Calculated properties

gas-phase reaction AsH2(iPr) → AsH + C3H8
functional: transition-state theory on ωB97M(2)//ωB97M-V
remark: not checked against measurements; the products need a change of spin
log10[k∞(200 °C)/s⁻¹]: -9.4
log10[k∞(300 °C)/s⁻¹]: -5.5
log10[k∞(400 °C)/s⁻¹]: -2.7

capture of a free electron by vapor-phase GaH(NH2) with dissociation to GaH⁻ + NH2
functional: CCSD(T)//ωB97X-D3(BJ)
remark: not checked against measurements
thermochemical threshold at 0 K: 2.05 eV